Computed values

crystal  symmetry  method  absorption cross section per unit volume of a small sphere in water from 400 to 700 nm [μm²/μm³]  absorption cross section per unit volume of a small sphere in water from 700 to 1350 nm [μm²/μm³]
PtPd₂Mg₄  R3̄m  r²SCAN  26  3.6